Calculated properties

formula, case, method, remark, "log10 of the net rate per site in s⁻¹, ignoring competing reactions (150 °C)", "log10 of the net rate per site in s⁻¹, ignoring competing reactions (250 °C)", "log10 of the net rate per site in s⁻¹, ignoring competing reactions (350 °C)"
bare Cu(111), "reaction RuCp2 → C10H9Ru* + H* (by C-H scission; RuCp2 = bis(cyclopentadienyl)ruthenium) at a full inhibitor layer of acetylacetone (enol) (bound by Hacac → C5H7O2* + ½ H2; 2.7 per nm²), less one molecule per cell,, 1.48 nm² cell, gas at 10 Pa", transition-state theory on r2SCAN+rVV10, "not checked against measurements; assumes that the H is carried off; the inhibitors move aside, over an unknown barrier; with estimated vibrations", -2.7, -2.2, -1.7